vacuum-separated ZrO2 (-101) slab containing 8 cation layers and constructed from the monoclinic structure (space group P21/c), biaxially strained by -1.5%, no adsorbates; r2SCAN+rVV10 (remark: not checked against measurements); average bond length in cation layer 1 from the surface (averaged over both surfaces): 2.090 Å; average bond length in cation layer 2 from the surface (averaged over both surfaces): 2.138 Å; average bond length in cation layer 3 from the surface (averaged over both surfaces): 2.139 Å; average bond length in cation layer 4 from the surface (averaged over both surfaces): 2.136 Å
a free-standing (001) film of 6 cation layers cut from monoclinic (P21/c) HfO2, with 2 × (O replaced by 2 F) on each face per 26 Å² cell; r2SCAN+rVV10 (remark: not checked against measurements); average bond length in cation layer 1 from the surface (averaged over both surfaces): 2.074 Å; average bond length in cation layer 2 from the surface (averaged over both surfaces): 2.128 Å; average bond length in cation layer 3 from the surface (averaged over both surfaces): 2.126 Å